r2SCAN gives Ag2 Ba4 Zn1 (I4/mmm) a mean atomic volume of 38.6 Å3/atom.
r2SCAN+U predicts that Cs2 F6 Ge1 V1 (Fm-3m) has a mean atomic volume of 16.9 Å3/atom.
r2SCAN predicts that RbKRuO4 (P21/m) has a mean atomic volume of 20.5 Å3/atom.
r2SCAN predicts that Ir2 La1 Sc1 Zr1 (I-4m2) has a mean atomic volume of 22.4 Å3/atom.
r2SCAN+U gives Ni1 O24 P6 V5 (P1) a mean atomic volume of 11.8 Å3/atom.
r2SCAN+rVV10 gives Cl6 K1 Pu1 Sc1 (P-31c) a mean atomic volume of 29.8 Å3/atom.
r2SCAN+rVV10 predicts that K1 Nd1 Se4 Si1 (P2_1) has a mean atomic volume of 28.2 Å3/atom.
r2SCAN gives Ag2 Ba1 La1 (P2_1/m) a mean atomic volume of 31.7 Å3/atom.
r2SCAN predicts that Ce3 La4 N8 Nd1 (R-3m) has a mean atomic volume of 17.4 Å3/atom.
r2SCAN gives F8 Mg1 Tl2 (C2/m) a mean atomic volume of 13.1 Å3/atom.
r2SCAN gives Ge1 Si5 W10 (I422) a mean atomic volume of 14.4 Å3/atom.
r2SCAN predicts that Cu1 Ni6 Sn1 (P-6m2) has a mean atomic volume of 11.7 Å3/atom.
r2SCAN gives BaPtSn (C2/m) a mean atomic volume of 29.3 Å3/atom.
r2SCAN predicts that Al3 Au1 Ge2 La3 (P-62m) has a mean atomic volume of 23.3 Å3/atom.
r2SCAN gives Al2 Mg1 Ru2 (P4/mbm) a mean atomic volume of 14.6 Å3/atom.
r2SCAN predicts that Rb3RhO3 (Cmcm) has a mean atomic volume of 22.1 Å3/atom.
r2SCAN+rVV10 predicts that Ba2MgS2Br2 (I4/mmm) has a mean atomic volume of 28.9 Å3/atom.
r2SCAN gives Sr5InAl2 (I4/mcm) a mean atomic volume of 38.4 Å3/atom.
r2SCAN predicts that Er3Ru2Ge3 (Cmcm) has a mean atomic volume of 19.5 Å3/atom.
r2SCAN gives Cs4 Ir1 O4 (C2/m) a mean atomic volume of 24.8 Å3/atom.
r2SCAN gives Ag12 Ga1 Zn3 (P4/mmm) a mean atomic volume of 16.6 Å3/atom.
r2SCAN+rVV10 predicts that Ac2 Br2 Mg1 N2 (I4/mmm) has a mean atomic volume of 21.5 Å3/atom.
r2SCAN predicts that B2 Ni2 Zr1 (I4/mmm) has a mean atomic volume of 10.3 Å3/atom.
r2SCAN gives Sr3Al2TiO9 (P-3m1) a mean atomic volume of 11.3 Å3/atom.